Calculated properties

According to r²SCAN, AcAlSi (C2/m) has a theoretical density of 6.22 g/cm^3, an energy above the convex hull of competing phases of 23 meV/atom, a crystal binding energy relative to isolated atoms of 4.56 eV per atom and a D(EF) of 0.30 per eV per atom. At the GGA-PBE level, the (101) surface of Ir2GaB2 (I4/mmm) shows a surface formation energy of 1.44 J m⁻².